Na3Ca3AlP4 (#186), Se_P (4-fold site), site fraction 1/16
functional: r2SCAN
lattice constant a: 9.187 angstrom
lattice constant c: 7.007 angstrom
mean dopant–nearest-neighbour distance: 2.641 angstrom
ΔV/V (per-atom volumes): 0.386 %

TiNi7 (P-6m2)
functional: r2SCAN
lattice constant a: 4.993 angstrom
lattice constant c: 4.062 angstrom

PtTe (#166), Mg_Pt, 3.85% Mg-doped
functional: r2SCAN+rVV10
lattice constant a: 3.976 angstrom
lattice constant c: 20.26 angstrom
average distance from the dopant site to its 6 nearest neighbors: 2.792 angstrom
ΔV/V (per-atom volumes): 0.810 %

Pt5S8Se2 (P-3m1)
functional: r2SCAN+D3(BJ)
lattice constant a: 3.582 angstrom
lattice constant c: 25.71 angstrom